Calculated properties

Formula  Space group  System  Theory  Remark  Result
tantalum oxide (TaO2)  I4_1/a  +4.5% shear strain between [110] and [001]  r2SCAN  -  hole effective mass m_h* harmonically averaged over directions 2.540 m0; E_strained − E_unstrained 7.631 meV/atom; shear stress σ_s 4.643 GPa
GaAlLi2K4P4  I222  at 6 GPa  PBEsol  -  hole effective mass m_h* harmonically averaged over directions 0.839 m0
bismuth indium sulfide (BiInS3)  R3m  -  rVV10  -  hole effective mass m_h* harmonically averaged over directions 0.647 m0; modulus of rigidity (Hill average) 13.10 GPa; Young's modulus (Voigt–Reuss–Hill average) 35.36 GPa; C11 78.02 GPa; C12 49.74 GPa
Bi2Ag2Pb2Se3S3  Pm  -  r2SCAN  -  hole effective mass m_h* harmonically averaged over directions 0.395 m0
C7H5NO5  P-1  -  rVV10  -  hole effective mass m_h* harmonically averaged over directions 2.827 m0
Mg6S5Se  C2/m  -  vdW-DF2  doubtful  hole effective mass m_h* harmonically averaged over directions 0.509 m0
K3SiBr7  P4/mbm  -  r2SCAN  doubtful  hole effective mass m_h* harmonically averaged over directions 1.232 m0
silver thallium gallium sulfide (Ag3TlGa2S6)  I-4  -  LDA  doubtful: the gap is so narrow that the bands may be inverted  hole effective mass m_h* harmonically averaged over directions 0.132 m0